First-principles data

compound  space group  case  theory  remark  energy of the overall reaction per atom removed [eV]
GaF3(01-12), fivefold site  -  reaction Ga* + 3 F* + 2 THF(g) → Ga vacancy + GaF3(THF)2(g) at a top Ga atom (originally bonded to 5 F), cell area 2.01 nm²  HSE06-D3(BJ)//r²SCAN+rVV10  not checked against measurements  2.17
CoCl2 in its bulk form  R-3m  etch reaction CoCl2(s) + 2 HNMe2(g) → Co(NMe2)2(g) + 2 HCl(g)  rev-vdW-DF2//r²SCAN+rVV10  only r2SCAN+rVV10 has a lab check's verdict  3.54
bulk CuCl2  C2/m  etch reaction CuCl2(s) + PEt3(g) → CuCl2(PEt3)(g)  r²SCAN+rVV10  -  -0.09
bulk ScF3  Pm-3m  etch reaction ScF3(s) + 2 THF(g) → ScF3(THF)2(g)  ωB97M-V//r²SCAN+rVV10  only r2SCAN+rVV10 has a lab check's verdict  1.26
amorphous HfF4 model  -  reaction Hf* + 4 F* + 4 Si(CH3)3(OCH3)(g) → Hf vacancy + Hf(OCH3)4(g) + 4 SiF(CH3)3(g) at a top Hf atom (originally bonded to 6 F), cell area 1.39 nm²  r²SCAN+rVV10  this method missed its lab check on which materials etch; one site of one small amorphous model  2.69
bare rutile TiO2(110)  -  reaction Ti* + 4 CH3SH(g) → Ti vacancy holding 4 H + Ti(SCH3)4(g) at a top Ti atom (originally bonded to 5 O), 1.15 nm² cell  ωB97M-V//r²SCAN+rVV10  r2SCAN+rVV10 missed its lab check on which materials etch; sensitive to the slab's thickness  0.85
CuCl(110)  -  reaction Cu* + Cl* + CH4(g) → Cu vacancy + Cu(CH3)(g) + HCl(g) at a top Cu atom (originally bonded to 3 Cl), 1.60 nm² cell  HSE06-D3(BJ)//r²SCAN+rVV10  r2SCAN+rVV10 missed its lab check on which materials etch; the whole slab distorted, so it may not be the real surface  4.44
(10-10) facet of LaCl3  -  reaction La* + 3 Cl* + 2 Htfac(g) → La vacancy + LaCl(tfac)2(g) + 2 HCl(g) (tfac = trifluoroacetylacetonate) at a top La atom (originally bonded to 8 Cl), cell area 1.96 nm²  ωB97M-V//r²SCAN+rVV10  r2SCAN+rVV10 missed its lab check on which materials etch  4.33
fluorinated rutile SnO2(110) surface with F coverage of 9.3 nm⁻²  -  reaction Sn* + 4 F* + TMEDA(g) → Sn vacancy + SnF4(TMEDA)(g) (TMEDA = tetramethylethylenediamine) at a top Sn atom (originally bonded to 5 O and 1 F), cell area 1.29 nm²  HSE06-D3(BJ)//r²SCAN+rVV10  not checked against measurements; sensitive to the slab's thickness  3.34
β-ZrF4(100) slab  -  reaction Zr* + 4 F* + 4 CH3COOH(g) → Zr vacancy + Zr(CH3COO)4(g) + 4 HF(g) at a top Zr atom (originally bonded to 6 F), cell area 1.54 nm²  rev-vdW-DF2//r²SCAN+rVV10  r2SCAN+rVV10 missed its lab check on which materials etch  3.22
β-ZrF4(100) with one added ZrF4 unit  -  reaction Zr* + 4 F* + 2 CF3COOH(g) → ZrF2(CF3COO)2(g) + 2 HF(g) at the added Zr atom (originally bonded to 6 F), 1.54 nm² cell  ωB97M-V//r²SCAN+rVV10  r2SCAN+rVV10 missed its lab check on which materials etch  2.45
bulk CaO  Fm-3m  etch reaction CaO(s) + 2 HCl(g) + 2 CO(g) → CaCl2(CO)2(g) + H2O(g)  rev-vdW-DF2//r²SCAN+rVV10  only r2SCAN+rVV10 has a lab check's verdict  0.11